| compound | space group | case | theory | remark | result | measured |
|---|---|---|---|---|---|---|
| C<sub>2</sub>N<sub>2</sub>Te<sub>4</sub> | No. 14 | - | HSE06+D3(BJ) | doubtful: it includes the strain energy of another functional's geometry | E<sub>form</sub> 0.6 eV atom⁻¹ | - |
| InWBa<sub>2</sub>O<sub>6</sub> | No. 225 | at the lattice parameters of Ba<sub>2</sub>WAlO<sub>6</sub> | optPBE-vdW | - | K<sub>0</sub> 257 GPa | - |
| Zr3Pt4Ge4 | Immm | - | HSE | - | calculated band gap 0.0 eV | - |
| Ta<sub>2</sub>Se<sub>3</sub> | No. 11 | ε<sub>biax</sub> = +3% in the (001) plane, all other strains zero | HISS | - | mean density of states in a window of roughly ±0.2 eV centred on E<sub>F</sub> 0.271 states/eV per atom; energy relative to the unstrained structure 20.18 meV atom⁻¹; mean in-plane stress (negative in compression) 4.728 GPa | - |
| chalcopyrite GaLiSe<sub>2</sub> | - | - | WC | doubtful: it includes the strain energy of another functional's geometry | E<sub>form</sub> -0.9 eV atom⁻¹ | - |
| LaSb | No. 123 | - | WC | - | mean density of states in a window of roughly ±0.2 eV centred on E<sub>F</sub> 0.854 states/eV per atom; mean Fermi speed 3.313 10⁵ m/s | - |
| MgLi<sub>2</sub>SiS<sub>2</sub>Te<sub>2</sub> | No. 5 | - | WC | - | average volume per atom 25 Å³ per atom | - |
| Zn<sub>2</sub>Cd<sub>4</sub>MgTe<sub>7</sub> | No. 44 | ε_[100] = +1%, uniaxial | r²SCAN | - | average volume per atom 33 Å³ per atom | - |
| V<sub>2</sub>MgO<sub>5</sub> | No. 63 | ε = +2.4% along [001], all other strain components zero | r²SCAN | - | magnetic moment 0.2 μB per atom | - |
| elpasolite GaKCs<sub>2</sub>F<sub>6</sub> | - | - | mBEEF | - | calculated band gap 7.4 eV | - |
| Bi<sub>2</sub>SrS<sub>6</sub> | No. 162 | - | HSE | - | calculated band gap 0.7 eV | - |
| Ta<sub>2</sub>La<sub>3</sub>Y<sub>3</sub>O<sub>14</sub> | No. 5 | - | GGA-PBEsol | - | directionally averaged hole effective mass (harmonic mean) 2.133 mₑ | - |
| HfNi2Si2 | I4/mmm | -1.5% uniaxial strain along [100] | DFT-LDA | - | mean density of states in a window of roughly ±0.2 eV centred on E<sub>F</sub> 0.538 states/eV per atom | - |
| bcc Cr | - | - | GGA-PBEsol | - | reflectance R at λ = 589 nm 62.38 %; refractive index at 589 nm 4.453; refractive index at 193 nm 0.836 | refractive index 3.281 (at 668 nm) |
| Mo<sub>3</sub>Si<sub>4</sub>C<sub>7</sub> | No. 160 | under 7.5 GPa pressure | PBEsol+DMFT | - | largest long-lived d-shell local moment in the paramagnetic state 0.182 μB; largest instantaneous d-shell magnetic moment 1.741 μB; m*/m<sub>band</sub> 1.119 | - |
| CdNiPtTi | No. 119 | at the lattice parameters of TiPtNiZn | LAK | - | magnetic moment 0.0 μB per atom | - |